Computed values

## Sr3GaO (Pm-3m)
HSE06 hybrid DFT results
density of states within about 0.2 eV of the Fermi energy: 0.424 states/eV per atom

## CsNaLiLaI6 (R3)
DFT (PBEsol) results
bulk modulus B: 12 GPa